We ran optB86b-vdW on a bilayer of WSiGeN4 (N-Si-N-W-N-Ge-N from the bottom) on WSi2N4 in AbBcBbA AcCbCcA stacking (sites lettered from the bottom, anions in capitals, strained to a common lattice) (remark: not checked against measurements) and found that its energy of this stacking minus that of AbBcBbA BaAcAaB stacking is 81.17 meV per unit cell, its van der Waals gap (distance between facing atomic planes) is 3.463 Å and its ΔV (top vacuum − bottom vacuum) is -542.3 mV.